First-principles data

terbium magnesium sulfide Tb2MgS4 (space group Fd-3m, no. 227); HSE06 (remark: 4f levels left out); calculated smallest direct gap 2.65 eV